We ran transition-state theory on r2SCAN+rVV10 on bis(ethylcyclopentadienyl)ruthenium adsorbed on a full inhibitor layer of bis(dimethylamino)dimethylsilane (bound by SiMe2(NMe2)2 → SiC4H12N* + C2H6N*; 1.3 per nm²) on clean W(110) (supercell area 1.48 nm², p_gas = 10 Pa) (remark: not checked against measurements; with estimated vibrations) and found that its log10 θeq of the intact molecule at 250 °C, neglecting reactions is -7.8.